DFT results

Y-doped tetragonal (P42/nmc) HfO2 with Y on 12.5% of cation sites and compensating vacancies on 3.12% of O sites (film constrained in plane to the (001) net of the polar phase, biaxially strained by -2%, own lowest-energy orientation, alloy modeled by one Hf28Y4O62 SQS) was studied in r2SCAN+rVV10 (remark: the tetragonal cell is distorted, and is tetragonal only on average), where its effective coordination number of Y equals 7.6, its mean bond length of Y equals 2.314 Å, its effective coordination number of Hf equals 6.7, its mean bond length of Hf equals 2.126 Å, its effective coordination number of O equals 3.5 and its mean bond length of O equals 2.144 Å.
polar o-HfO2 co-doped with cation-site Y (3.12%) and anion-site H (1.56%) (stress-free, Hf31YO63H SQS supercell, one configuration) was studied in r2SCAN+rVV10, where its effective coordination number of Y equals 6.9, its mean bond length of Y equals 2.247 Å, its effective coordination number of Hf equals 6.8, its mean bond length of Hf equals 2.131 Å, its effective coordination number of O equals 3.4 and its mean bond length of O equals 2.132 Å.